Calculated properties

r2SCAN run on YAu6In2 (space group C2/m) finished: Y-4d N(E_F) per eV per Y atom = 0.47, Au-5d N(E_F) per eV per Au atom = 0.086, In-5s N(E_F) per eV per In atom = 0.17, In-5p N(E_F) per eV per In atom = 0.31
r2SCAN run on RuTa3 (space group Pm-3n) finished: Ta-5d N(E_F) per eV per Ta atom = 0.59, Ru-4d N(E_F) per eV per Ru atom = 0.45
r2SCAN run on FeMnYP2 (space group I-4m2) finished: Y-4d N(E_F) per eV per Y atom = 0.28, Mn-3d N(E_F) per eV per Mn atom = 0.46, Fe-3d N(E_F) per eV per Fe atom = 0.46, P-3p N(E_F) per eV per P atom = 0.091
r2SCAN run on NiPd2Cu6 (space group C2/m) finished: Ni-3d N(E_F) per eV per Ni atom = 0.91, Pd-4d N(E_F) per eV per Pd atom = 0.25, Cu-3d N(E_F) per eV per Cu atom = 0.10
r2SCAN run on GaLaC (space group C2/m) finished: La-5d N(E_F) per eV per La atom = 0.32, La-4f N(E_F) per eV per La atom = 0.062, Ga-4s N(E_F) per eV per Ga atom = 0.005, Ga-4p N(E_F) per eV per Ga atom = 0.11, C-2p N(E_F) per eV per C atom = 0.12
r2SCAN run on Ga2Co3Ti2 (space group R-3m) finished: Ti-3d N(E_F) per eV per Ti atom = 0.30, Co-3d N(E_F) per eV per Co atom = 0.29, Ga-4s N(E_F) per eV per Ga atom = 0.019, Ga-4p N(E_F) per eV per Ga atom = 0.15
r2SCAN run on BiInAu4 (space group F-43m) finished: Au-5d N(E_F) per eV per Au atom = 0.079, In-5s N(E_F) per eV per In atom = 0.16, In-5p N(E_F) per eV per In atom = 0.29, Bi-6s N(E_F) per eV per Bi atom = 0.043, Bi-6p N(E_F) per eV per Bi atom = 0.62
r2SCAN run on Ir3FeCr2 (space group Cmmm) finished: Cr-3d N(E_F) per eV per Cr atom = 0.62, Fe-3d N(E_F) per eV per Fe atom = 0.39, Ir-5d N(E_F) per eV per Ir atom = 0.57
r2SCAN run on FeGeOTe (space group P4/nmm) finished: Fe-3d N(E_F) per eV per Fe atom = 0.52, Ge-4s N(E_F) per eV per Ge atom = 0.065, Ge-4p N(E_F) per eV per Ge atom = 0.12, O-2p N(E_F) per eV per O atom = 0.043, Te-5s N(E_F) per eV per Te atom = 0.009, Te-5p N(E_F) per eV per Te atom = 0.20
r2SCAN run on Ga2RuCo (space group P4/mmm) finished: Co-3d N(E_F) per eV per Co atom = 0.45, Ru-4d N(E_F) per eV per Ru atom = 0.39, Ga-4s N(E_F) per eV per Ga atom = 0.006, Ga-4p N(E_F) per eV per Ga atom = 0.11
r2SCAN run on ZrMgSb (space group I4/mmm) finished: Zr-4d N(E_F) per eV per Zr atom = 1.04, Sb-5s N(E_F) per eV per Sb atom = 0.009, Sb-5p N(E_F) per eV per Sb atom = 0.18
r²SCAN+rVV10 run on Ba2Cu2As3 (space group Cmcm) finished: Ba-5d N(E_F) per eV per Ba atom = 0.15, Cu-3d N(E_F) per eV per Cu atom = 0.11, As-4s N(E_F) per eV per As atom = 0.009, As-4p N(E_F) per eV per As atom = 0.33
r2SCAN run on FeCo5Ni12 (space group Cmmm) finished: Fe-3d N(E_F) per eV per Fe atom = 0.44, Co-3d N(E_F) per eV per Co atom = 0.86, Ni-3d N(E_F) per eV per Ni atom = 0.65
r2SCAN run on SnPtNiSc (space group F-43m) finished: Sc-3d N(E_F) per eV per Sc atom = 0.50, Ni-3d N(E_F) per eV per Ni atom = 0.74, Pt-5d N(E_F) per eV per Pt atom = 0.27, Sn-5s N(E_F) per eV per Sn atom = 0.042, Sn-5p N(E_F) per eV per Sn atom = 0.36
r2SCAN run on CuLaAs2 (space group Fmm2) finished: La-5d N(E_F) per eV per La atom = 0.12, La-4f N(E_F) per eV per La atom = 0.049, Cu-3d N(E_F) per eV per Cu atom = 0.086, As-4s N(E_F) per eV per As atom = 0.015, As-4p N(E_F) per eV per As atom = 0.19
r2SCAN run on Ti4Sb3 (space group I-43d) finished: Ti-3d N(E_F) per eV per Ti atom = 1.33, Sb-5s N(E_F) per eV per Sb atom = 0.013, Sb-5p N(E_F) per eV per Sb atom = 0.15
r²SCAN+rVV10 run on ScYSb (space group I4/mmm) finished: Y-4d N(E_F) per eV per Y atom = 1.16, Sc-3d N(E_F) per eV per Sc atom = 1.10, Sb-5s N(E_F) per eV per Sb atom = 0.007, Sb-5p N(E_F) per eV per Sb atom = 0.063
r2SCAN run on AlZn2SrGe (space group I4mm) finished: Sr-4d N(E_F) per eV per Sr atom = 0.29, Zn-3d N(E_F) per eV per Zn atom = 0.010, Al-3p N(E_F) per eV per Al atom = 0.36, Ge-4s N(E_F) per eV per Ge atom = 0.017, Ge-4p N(E_F) per eV per Ge atom = 0.24
r2SCAN run on NiMgLa2Ca (space group P4/mmm) finished: Ca-3d N(E_F) per eV per Ca atom = 0.66, La-5d N(E_F) per eV per La atom = 1.48, La-4f N(E_F) per eV per La atom = 0.10, Ni-3d N(E_F) per eV per Ni atom = 0.38
r2SCAN run on AgPd6Rh (space group P4/mmm) finished: Rh-4d N(E_F) per eV per Rh atom = 1.37, Pd-4d N(E_F) per eV per Pd atom = 0.91, Ag-4d N(E_F) per eV per Ag atom = 0.12
r2SCAN run on Ga2ZnNi4Y (space group R-3m) finished: Y-4d N(E_F) per eV per Y atom = 0.85, Ni-3d N(E_F) per eV per Ni atom = 0.49, Zn-3d N(E_F) per eV per Zn atom = 0.014, Ga-4s N(E_F) per eV per Ga atom = 0.044, Ga-4p N(E_F) per eV per Ga atom = 0.39
r2SCAN run on Rh9NiMo2 (space group P-1) finished: Mo-4d N(E_F) per eV per Mo atom = 0.79, Ni-3d N(E_F) per eV per Ni atom = 0.99, Rh-4d N(E_F) per eV per Rh atom = 1.02
r2SCAN run on Zn5RuLa6 (space group Immm) finished: La-5d N(E_F) per eV per La atom = 0.94, La-4f N(E_F) per eV per La atom = 0.13, Ru-4d N(E_F) per eV per Ru atom = 0.42, Zn-3d N(E_F) per eV per Zn atom = 0.013
r2SCAN run on Au6Cu5Ti (space group Immm) finished: Ti-3d N(E_F) per eV per Ti atom = 1.73, Cu-3d N(E_F) per eV per Cu atom = 0.098, Au-5d N(E_F) per eV per Au atom = 0.092
r2SCAN run on GaNb3C2 (space group P63/mmc) finished: Nb-4d N(E_F) per eV per Nb atom = 0.38, Ga-4s N(E_F) per eV per Ga atom = 0.009, Ga-4p N(E_F) per eV per Ga atom = 0.051, C-2p N(E_F) per eV per C atom = 0.15
r2SCAN run on Pt5CoFe6 (space group Immm) finished: Fe-3d N(E_F) per eV per Fe atom = 0.95, Co-3d N(E_F) per eV per Co atom = 0.48, Pt-5d N(E_F) per eV per Pt atom = 0.23
r2SCAN run on Sr3In2Si4 (space group C2/m) finished: Sr-4d N(E_F) per eV per Sr atom = 0.12, In-5s N(E_F) per eV per In atom = 0.019, In-5p N(E_F) per eV per In atom = 0.034, Si-3p N(E_F) per eV per Si atom = 0.16
r2SCAN run on Ca2SrGe4 (space group Immm) finished: Sr-4d N(E_F) per eV per Sr atom = 0.22, Ca-3d N(E_F) per eV per Ca atom = 0.35, Ge-4s N(E_F) per eV per Ge atom = 0.059, Ge-4p N(E_F) per eV per Ge atom = 0.32
r2SCAN run on Hf5Si3 (space group I4/mcm) finished: Hf-5d N(E_F) per eV per Hf atom = 1.27, Si-3p N(E_F) per eV per Si atom = 0.19
r2SCAN run on Sn3Ru2CoSc3 (space group P-62m) finished: Sc-3d N(E_F) per eV per Sc atom = 0.59, Co-3d N(E_F) per eV per Co atom = 0.55, Ru-4d N(E_F) per eV per Ru atom = 0.69, Sn-5s N(E_F) per eV per Sn atom = 0.016, Sn-5p N(E_F) per eV per Sn atom = 0.34
r²SCAN+rVV10 run on CuAuBi (space group P-3m1) finished: Cu-3d N(E_F) per eV per Cu atom = 0.098, Au-5d N(E_F) per eV per Au atom = 0.076, Bi-6s N(E_F) per eV per Bi atom = 0.026, Bi-6p N(E_F) per eV per Bi atom = 0.51
r2SCAN run on ordered Mg0.5Zn0.5Zr2 (space group P4/mmm) finished: Zr-4d N(E_F) per eV per Zr atom = 1.11, Zn-3d N(E_F) per eV per Zn atom = 0.023